amorphous Ga2O3, O atom (bonded to 3 Ga; 2.72 Å from the defect) at an O vacancy (charge +2; the missing O was bonded to 2 Ga; nearest metals Ga at 2.5 Å, Ga at 2.9 Å, Ga at 3.2 Å, Ga at 3.4 Å and Ga at 3.6 Å)
functional: DFT (r2SCAN)
remark: not checked against measurements; a learned potential made the glass; includes a lasting rearrangement of the glass; without the cell's charged background, about 0.2 eV higher per unit of positive charge; with the core hole its sign may differ
initial-state oxygen 1s core-electron binding energy minus its mean value in the film without defects: 0.98 eV
O 1s BE shift (initial state only, same atom, defective minus pristine): 0.18 eV